amorphous HfO2 with 6.7 F atoms/nm², F atom (bonded to Hf of the surface) of reacted HF (split into F (on Hf) and H (on O)), surface coverage 0.84 nm⁻²
functional: r2SCAN on r2SCAN+rVV10 geometries
remark: one small patch, and a learned potential made the glass; the surface is metastable, as it has a lower form; other products may be lower
atoms-in-molecules (AIM) charge on F in the ground state: -0.71 e
q_Bader(F) with the core hole (hole charge included): 0.04 e
ΔN_Bader of the adsorbate (core-hole state minus ground state, overestimates charge transfer): 0.25

hydroxylated m-ZrO2(-111) slab with 4.5 bridge-bonded OH per nm² of surface, F atom (bonded to H, and to Zr of the surface; donating an H bond to O) of intact adsorbed HF, surface coverage 0.75 nm⁻²
functional: r2SCAN on r2SCAN+rVV10 geometries
remark: at best metastable, as a reacted form is lower
atoms-in-molecules (AIM) charge on F in the ground state: -0.79 e
q_Bader(F) with the core hole (hole charge included): -0.01 e
ΔN_Bader of the adsorbate (core-hole state minus ground state, overestimates charge transfer): 0.22